## trigonal Na₂Ba₄C₁₂H₇ (No. 164)
r2SCAN+rVV10 results
bulk elastic modulus: 83 GPa

## BaMn3Ti18O38 (R-3)
r2SCAN+U results
bulk elastic modulus: 178 GPa